Li2TcF6 in P-31m was studied in r2SCAN+rVV10, where its net moment equals 0.0 μB/atom.

Within r2SCAN+rVV10, La2CrN3 in Immm is found to have a net moment of 0.0 μB/atom.

Fe2Be in I4/mmm was studied in r2SCAN, where its net moment equals 1.6 μB/atom.

Pb2GeS4 in P21/c was studied in r2SCAN, where its net moment equals 0.0 μB/atom.